First-principles data

Al substituting for In in In2S3 (R-3c) (1 in 12) was studied in DFT (r2SCAN), where its cell length a equals 6.553 Å, its unit-cell parameter c equals 17.63 Å, its mean distance between the dopant and its 6 nearest neighbours equals 2.471 Å and its relative change in mean atomic volume equals -2.007 %. A neutral Nb-site vacancy (site 1 of 4) in Zr₃Nb₄N₇ (Cm) (42-atom cell) was studied in DFT (r2SCAN), where its average outward displacement of the defect's nearest neighbors equals 0.010 Å and its largest host-atom relaxation distance equals 0.407 Å. Cs₂CdF₄ (I4/mmm) was studied in hybrid DFT (HSE06), where its calculated band gap equals 6.08 eV. Within mBEEF, Fe8CoRhPt2 (C2/m) (remark: doubtful: it includes the strain energy of another functional's geometry) is found to have a formation energy referenced to the Cmmm phases of Fe₄RhPt and Fe₄CoPt of -1.055 meV atom⁻¹. Within HISS, a Sb substitutional on S in BaLa₂S₄ (I4̄2d) (1 in 16) (remark: doubtful) is found to have a calculated widest band gap in the vicinity of the Fermi level of 0.865 eV. Within DFT (r2SCAN), Hf substituting for Zr (site 2 of 2) in Zr4GaN2S (P-6m2) (1 in 16) is found to have a cell length a of 3.324 Å, a unit-cell parameter c of 12.95 Å, a mean distance between the dopant and its 3 nearest neighbours of 2.215 Å and a relative change in mean atomic volume of -0.312 %. Within DFT (PBEsol), Se substituting for Te in Pt2Bi3Te (P-3) (1 in 6) is found to have a ΔE_sub of 0.09 eV. Within DFT (PBEsol), the (100) surface plane of Ag₂GeS₂Te (Imm2) (4.1 Å film) is found to have a surface energy of 0.27 J m⁻². The (11-20) surface of CdZn2S3 (R3m) (5.8 Å film) was studied in DFT (PBEsol), where its conduction band minimum below the vacuum level equals 3.76 eV. Within DFT (PBEsol), an O substitutional on N (next to 2 Nb and 4 Ti) in Ti₃Nb₂C₂N₃ (I4/mmm) (1 in 15) is found to have a density of states N(E) averaged over approximately E_F ± 0.4 eV of 0.385 states/eV per atom. Within DFT (PBEsol), Rb2PbSn2Se4 (C2/m) (remark: doubtful) is found to have a hole effective mass (harmonic mean over directions) of 0.310 m_0. Within DFT (PBEsol), ZrCo₂P₂ (P3̄m1) is found to have a calculated band gap of 0.00 eV. Within hybrid DFT (HSE06), HfSiO4 (I41/amd) is found to have a calculated widest band gap in the vicinity of the Fermi level of 7.244 eV and a calculated HOMO-LUMO gap of 7.244 eV. In the lab, HfSiO4 (amorphous) shows a band gap of 6.0 eV. Within DFT (r2SCAN), AlSn₄ (Ccce) is found to have a calculated band gap of 0.00 eV. Within DFT (r2SCAN), the (100) surface plane of BaPd₂GeAs (I4/mmm) (8.8 Å film) is found to have a density of states N(E) averaged over approximately E_F ± 0.2 eV of 0.467 states/eV per atom. HfNbC (Cm) was studied in vdW-DF2, where its ΔE_f equals -0.57 eV per atom.